When the recoil ejection of Cl from the surface of Si(111), with one H on each top Si atom, then modified (H replaced by Cl: 5.2 per nm²) (kick along the outward normal to the Cl atom, which has 1 Cl-Si bond to the surface and is outermost, 1.15 nm² cell at 0 K, one trajectory after a recoil of 4.949 eV) is calculated with r2SCAN molecular dynamics, the out-of-plane kinetic energy of the chlorine atom at 10.27 fs is 3.94 eV, the out-of-plane kinetic energy of the chlorine atom at 22.85 fs is 2.57 eV, the out-of-plane kinetic energy of the chlorine atom at 38.25 fs is 1.52 eV, the out-of-plane kinetic energy of the chlorine atom at 58.05 fs is 0.84 eV and the out-of-plane kinetic energy of the chlorine atom at 84.45 fs is 0.56 eV.